Simulation summary

Formula	Symmetry	Case	Theory	Remark	Result
2H-WSe2	-	nitrogen substitutional on selenium next to a selenium-site vacancy	r2SCAN meta-GGA	-	binding energy (positive if they attract) (N_Se(0) + v_Se(0) → N_Se–v_Se(0)) 0.56 eV; binding energy (positive if they attract) (N_Se(-1) + v_Se(0) → N_Se–v_Se(-1)) 0.05 eV
NaBH4	No. 137	magnesium substitutional on sodium	r2SCAN with HSE06 band edges	further charges may be stable	emission width at 300 K (hole capture at charge -1) 0.75 eV
hafnon (HfSiO4)	-	nitrogen substitutional on oxygen next to an interstitial hydrogen atom	PBE0	-	binding energy (positive if they attract) (N_O(+1) + H_i(+1) → N_O–H_i(+2)) 0.45 eV; binding energy (positive if they attract) (N_O(-1) + H_i(+1) → N_O–H_i(0)) 2.11 eV
As2S2.25Se0.75	No. 14	random solid solution	HSE06 hybrid DFT	-	calculated band gap 2.5 eV
4H-SiC	-	phosphorus substitutional on carbon next to a phosphorus substitutional on carbon	HSE06 hybrid DFT	-	binding energy (positive if they attract) (P_C(+1) + P_C(+1) → P_C–P_C(+2)) -0.47 eV
phosphophyllite (Zn2Fe(PO4)2·4H2O)	-	(102) surface plane, top layer O, then H	r2SCAN+U	-	moment within spheres of topmost atoms (Fe) 3.40 μB
Ca3Al2As4	No. 15	arsenic-site vacancy, 8f site at (0.15, 0.09, 0.94)	r2SCAN with HSE06 band edges	further charges may be stable	emission width at 300 K (hole capture at charge 0) 0.34 eV
Mn2CoIn	No. 44	(010) surface plane, top layer Mn2CoIn, then Mn2CoIn	r2SCAN meta-GGA	-	work function 4.3 eV
AlTaO4	Pbcn	Si on Al's site	r2SCAN with HSE06 band edges	further charges may be stable	emission width at 300 K (hole capture at charge 0) 0.65 eV
TiBi	No. 194	(10-10) surface plane, top layer Bi, then 2 Ti	r2SCAN meta-GGA	-	surface energy 0.9 J/m2
Cu2OsCl6	R-3	-	r2SCAN+rVV10	-	exfoliation energy 19.4 meV/Å²; exfoliation energy 71 meV/atom; layer ionisation energy 5.86 eV
Sr(SH)Cl	No. 12	-	r2SCAN+rVV10	-	exfoliation energy 9.6 meV/Å²; exfoliation energy 43 meV/atom; exfoliation energy without relaxing the layer 11.6 meV/Å²; exfoliation energy from a better stacking 10.3 meV/Å²; layer ionisation energy 6.24 eV
W3MoSe8	No. 187	(0001) surface plane, top layer Se, then W, Se, Se, W, Se, Se and W, from the bulk band edges	r2SCAN+rVV10	-	ionization energy 5.0 eV
CoPO3F·3H2O	P-1	-	r2SCAN+U+rVV10	-	net magnetic moment 0.0 μB/atom
MoS2	-	Ni migration by the interstitial mechanism, bulk 2H, charge 0	RPA+ on r2SCAN's orbitals	this method missed its lab check	migration barrier (within the (0 0 1) plane) 1.04 eV
SrCu2O3	No. 65	(111) surface plane, top layer O, then Cu, from the bulk band edges	HSE06 hybrid DFT	-	electron affinity 2.2 eV